DFT results

Crystal, Space group, System, Method, Result
Re3VS4Te4, R3m, using the Re3SnS4Te4 cell parameters, MS0, "near-Fermi-level density of states (DOS, window half-width ≈ 0.4 eV) 0.243 states/eV per atom"
C9H5N, P-1, under an applied pressure of 1 GPa, HSE06+D3(BJ), computed bandgap 3.84 eV
ScBiO4, Cmmm, -, r2SCAN, hole effective mass mh* harmonically averaged over directions 1.650 m_0
NbNi5Mo6, Immm, -, PBEsol, average volume per atom 13.5 Å3/atom